Calculated properties

- Si₀.₇₅Ge₀.₂₅(110)/SiO₂ interface with Si₀.₇₅Ge₀.₂₅ pseudomorphically strained to Si, Si dangling bond (backed by three Si, a centre of the Pb family) near the interface, 0.9 Å into the Si0.75Ge0.25 from interface 1, total charge 0, reaction: Si-H → bare Si + H on a nearby anion: r²SCAN + harmonic transition-state theory (remark: one path at one site in one model; only H's modes are counted, with one too many at the saddle; no tunnelling; the same calculation in HSE06 missed its lab check) hydrogen/deuterium rate ratio of the forward reaction at 125 °C 1.2, hydrogen/deuterium rate ratio of the forward reaction at 400 °C 1.1
- monoclinic HfO₂, aluminum at the hafnium position neighboring sulfur at the oxygen position, charge 0, spin 1/2, on the O site with 3 Hf at a mean 2.08 Å, about C1 symmetry: PBEsol on HSE06 geometries (remark: this charge is never the stable one) total spin population on the Al atoms 0.00 electrons, total spin population on the Hf atoms 0.06 electrons, total spin population on the O atoms 0.50 electrons, total spin population on the S atoms 0.44 electrons
- lone Mn adatom on 3% biaxially compressed Pt(111): r²SCAN+rVV10 (remark: not checked against measurements) minimum activation energy for surface diffusion by hopping 0.130 eV
- amorphous SiO₂ terminated with free OH groups at 1.4 per nm², etch step (*O)2SiF2 + HF(g) + H2O(g) → (*O)SiF3 + *OH + H2O(g) (HF breaking the Si-O back bond, with H2O as the proton's relay; once the site has reacted with 1 HF), at the Si that starts bonded to F at 1.58, F at 1.58, O at 1.59 and O at 1.61 Å, whose 1.61 Å bond breaks, 1.45 nm² cell: rev-vdW-DF2//r²SCAN+rVV10 (remark: not checked against measurements; one patch of a glass that a learned potential made; one site of one small amorphous model; the surface is metastable, as it has a lower form) E_coads (both molecules before reaction, negative when bound) -1.26 eV, reaction energy from separated reactants to adsorbed products -1.40 eV